DFT results

We ran LDA on Ga incorporated on the Zn sublattice (GaZn) (site 2 of 3) in CsCdZn3As3 (space group No. 25) (site fraction 1/12) (remark: doubtful: it includes the strain energy of another functional's geometry) and found that its substitution energy is 0.17 eV. When Si incorporated on the Mg sublattice (SiMg) in geikielite (magnesium titanate) (space group No. 148) (site fraction 1/8) is calculated with MS1 (remark: doubtful: it includes the strain energy of another functional's geometry), the substitution energy is 3.60 eV. We ran LDA on Ir incorporated on the W sublattice (IrW) in HfWSi (space group No. 62) (site fraction 1/8) (remark: doubtful: it includes the strain energy of another functional's geometry) and found that its substitution energy is -0.23 eV. We ran mBEEF on Bi incorporated on the Mg sublattice (BiMg) (site 1 of 2) in Mg3Pb5S8 (space group No. 38) (site fraction 1/6) (remark: doubtful: it includes the strain energy of another functional's geometry) and found that its substitution energy is 3.38 eV. When Pb substituting for Sb in Au3Sb2 (space group R-3m) (1 in 14) is calculated with HSE06, the substitution energy is -0.13 eV. When Y incorporated on the Hf sublattice (YHf) in Hf2TiSe4Te2 (space group No. 12) (site fraction 1/6) is calculated with HSE06+D3(BJ) (remark: doubtful: it includes the strain energy of another functional's geometry), the substitution energy is -0.43 eV. When Si substituting for Li (4-fold site) in Li2O (space group Pnma) (1 in 32) is calculated with PBEsol, the substitution energy is 3.97 eV. We ran PET-MAD-S 1.6 (machine-learned potential) on Zn incorporated on the Mg sublattice (ZnMg) in CsMg4Bi3 (space group No. 123) (site fraction 1/16) and found that its substitution energy is 0.83 eV. When I incorporated on the S sublattice (IS) (site 1 of 3) in ordered GaTe0.25S0.75 (space group No. 8) (site fraction 1/12) is calculated with PBEsol+D3(BJ) (remark: doubtful: it includes the strain energy of another functional's geometry), the substitution energy is 1.52 eV. We ran PET-OMat-S (machine-learned potential) on Mn incorporated on the Ni sublattice (MnNi) in FeNi2S4 (space group No. 141) (site fraction 1/8) and found that its substitution energy is -0.58 eV. We ran PBEsol on Zr incorporated on the Ta sublattice (ZrTa) in TaW7 (space group No. 200) (site fraction 1/8) and found that its substitution energy is 1.06 eV. When Ga incorporated on the Ge sublattice (GaGe) (site 1 of 3) in Sr2PdNi3Ge4 (space group No. 21) (site fraction 1/12) is calculated with HSE06, the substitution energy is 0.09 eV. We ran r²SCAN+D3(BJ)-ATM on Ag substituting for Au in antiperovskite Rb3AuO (space group Pm-3m) (1 in 7) (remark: doubtful: it includes the strain energy of another functional's geometry) and found that its substitution energy is 0.89 eV. When Pb incorporated on the Ge sublattice (PbGe) in Ti5Ge3 (space group No. 193) (site fraction 1/12) is calculated with AM05 (remark: doubtful: it includes the strain energy of another functional's geometry), the substitution energy is 2.32 eV. When Ta substituting for Ti (next to 1 Ti, 12 V and 3 Zr) in ZrTi3V8 (space group P3m1) (1 in 9) is calculated with r²SCAN+SOC (remark: doubtful: it includes the strain energy of another functional's geometry), the substitution energy is -0.67 eV. We ran PBEsol on Zr incorporated on the Sc sublattice (ZrSc) in Lu2ScAlO6 (space group No. 12) (site fraction 1/4) and found that its substitution energy is 2.31 eV. We ran SG4 on Sc incorporated on the Ca sublattice (ScCa) in Ca2MgPd3Sb4 (space group No. 115) (site fraction 1/8) (remark: doubtful: it includes the strain energy of another functional's geometry) and found that its substitution energy is 0.80 eV. When Mn substituting for Nb in rhombohedral KNbO3 (space group R3m) (1 in 7) is calculated with r2SCAN, the substitution energy is 6.35 eV. When Te incorporated on the Cl sublattice (TeCl) (site 2 of 3) in Na4AgCl5 (space group No. 12) (site fraction 1/15) is calculated with SevenNet-0+D3(BJ) (machine-learned potential), the substitution energy is 3.66 eV. When As incorporated on the Si sublattice (AsSi) in MoNi2Si2 (space group No. 127) (site fraction 1/12) is calculated with HSE06, the substitution energy is 1.34 eV. We ran r2SCAN on Cd substituting for Pd in PdCu6Zn (space group P-6m2) (1 in 6) and found that its substitution energy is 0.72 eV. When Ga incorporated on the Zn sublattice (GaZn) (site 5 of 5) in ordered Mg0.375Zn0.625S0.625Te0.375 (space group No. 156) (site fraction 1/15) is calculated with r2SCAN, the substitution energy is 1.28 eV. We ran MACE-MPA-0 (machine-learned potential) on In substituting for Ga in VRh3Ga2 (space group P4/mmm) (1 in 8) and found that its substitution energy is 0.98 eV. When Bi incorporated on the Ca sublattice (BiCa) (site 3 of 3) in calcium metagermanate wollastonite (site fraction 1/6) is calculated with r2SCAN, the substitution energy is 6.93 eV.